B11 TiAu in P4/nmm
functional: r2SCAN+rVV10
electronic density of states near the Fermi level (within about 0.2 eV): 0.493 states/eV per atom
mean Fermi velocity ⟨v_F⟩: 4.225 10⁵ m/s

titanium tungsten oxide (Ti₂W₃O₁₂) in Pbcn, #60
functional: GGA-PBEsol
remark: without LO-TO splitting
highest phonon wavenumber at q = 0 (without LO–TO splitting): 939 cm-1